First-principles data

formula	case	functional	remark	atoms-in-molecules (AIM) charge on In in the ground state [e]	q_Bader(In) with the core hole (hole charge included) [e]
hydroxylated (111)-oriented slab of bixbyite In2O3 with 3.4 bridged OH groups per nm²	surface In atom (bonded to 5 O, and to Br of the adsorbate; 1.6 Å below the adsorbate-free surface's top heavy atom) beside reacted HBr (split into Br (on In) and H (on O)), at a coverage of 0.56/nm²	r2SCAN on r2SCAN+rVV10 geometries	other products may be lower	1.86	2.25